1. NbBr₃F₆ (P-1, #2): r2SCAN+rVV10 electron DOS mass mde 4.3 m_e, effective density of states for electrons at room temperature 2.3e+20 cm^-3, spacing of the two lowest CBs 0.01 eV, hole mass 5.8 m_e, hole density-of-states effective mass 5.2 m_e, Nv at room temperature 3e+20 cm^-3
2. η-carbide-type Cu₂Ti₄O: r2SCAN Ti–O nearest-neighbor distance 2.12 Å, Ti–Cu nearest-neighbor distance 2.47 Å
3. Al₂GaV₅ (I4/mmm, #139): r2SCAN DOS at the Fermi level 0.85 per eV per atom
4. VFeLaSrO₆ (P1, #1): r2SCAN+U effective hole mass 3° away from the [1−10] direction 5.1 m_e, hole mass 3° off the ab-plane normal 36 m_e
5. MnYSrS₄ (P-1, #2): r2SCAN C24 -8.2 GPa, C25 8.4 GPa, C26 1.9 GPa, C34 -5.8 GPa, C35 4.3 GPa, C36 -2.6 GPa
6. C₈H₁₀Cl₂N₆Zn (C2/c, #15): r2SCAN+rVV10 N–H nearest-neighbor distance 1.01 Å, C–H nearest-neighbor distance 1.08 Å, C–N nearest-neighbor distance 1.32 Å, Zn–N nearest-neighbor distance 2.03 Å, Zn–Cl nearest-neighbor distance 2.24 Å
7. BaSr3 (P4/mmm): r2SCAN computed energy gap 0.00 eV
8. C₆H₆CuN₅ (Pmmn, #59): r2SCAN+rVV10 conduction-band effective mass along b 1.6 m_e, electron effective mass along a 2.4 m_e, electron effective mass along the c axis 12 m_e